Computed values

| compound | case | theory | remark | desorption energy of the gaseous product [eV] |
|---|---|---|---|---|
| hydroxylated α-cristobalite SiO2(101) (4.9 OH/nm², single silanols) | etch step (*O)3Si(SH) + HF(g) + H2O(g) → (*O)2SiF(SH) + *OH + H2O(g) (HF breaking the Si-O back bond, with H2O as the proton's relay), 1.63 nm² supercell | HSE06-D3(BJ)//r²SCAN+rVV10 with a ωB97M-V cluster correction | not checked against measurements; a better way to the gas may need less | 0.52 |